Computed values

Ce2CoSi3 [P6/mmm], (20-21) surface, ending in CoSi3 over 4 Ce
functional: DFT-r2SCAN
scalar surface stress ½ Tr f (positive if tensile): 0.8 N/m